First-principles data

- Au/Pd(100) system at a growth temperature of 350 K and a deposition flux of 0.2 monolayers/s: GGA-PBE surface diffusion barrier on terraces 0.594 eV, migration barrier over a descending step 0.502 eV